clean (0001)-oriented α-Al2O3 surface, F atom (bonded to Al of the surface) of reacted SF4 (split into F3S (on O) and F (on Al)), coverage = 0.73/nm2
functional: r2SCAN+rVV10
remark: other products may be lower
d(F–Al_surf): 1.70 angstrom
Δz above the uppermost heavy atom of the adsorbate-free surface: 2.1 angstrom